CuNiP (P4/nmm) was studied in DFT-PBEsol, where its volume equals 12 Å³/atom.
Mn5Si (Cmmm) was studied in PET-OMat-S (machine-learned potential), where its compression modulus equals 179 GPa.
Within DFT-HSE06, MgLaAgP2 (P3m1) is found to have a calculated minimum direct band gap of 2.070 eV.
Within HSE06+D3(BJ), ZrTa3Si4Te4 (I4mm) is found to have a density of states within about 0.4 eV of the Fermi energy of 0.309 states/eV per atom.
LiAgGa2Te4 (I-4) was studied in DFT-HSE06, where its calculated E_gap equals 1.9 eV.
Within DFT-r2SCAN, wurtzite-derived beta-CuGaO2 is found to have a lowest q = 0 optical phonon frequency ν_opt (minus sign if imaginary) of 61.47 1/cm.
Within DFT (LDA), V2CAsP (P2/m) (remark: doubtful: the cell and its end members may not have kept one structure) is found to have a mixing energy relative to V2CAs2 and V2CP2 in the R-3m structure of 19.86 meV atom⁻¹.
Within DFT-r2SCAN, AlB7N8 (P3m1) (+1% biaxial strain in the (0001) plane, other dimensions held) is found to have an average nearest-neighbour interatomic distance of 1.576 Å, a distance from boron to the closest atom in its first coordination shell of 1.533 Å and a distance from B to its farthest first-shell neighbor of 1.618 Å.